Simulation summary

Calculations on B on Si's site next to N on C's site in 4H-SiC (space group P63mc) (4H polytype, charge 0, C3v symmetry) with r2SCAN meta-GGA yield an average B–C bond length over 3 bonds to the defect B of 1.659 angstrom, an average N–Si bond length over 3 bonds to the defect N of 1.803 angstrom and a total magnetic moment (spin contribution) of 0 μB.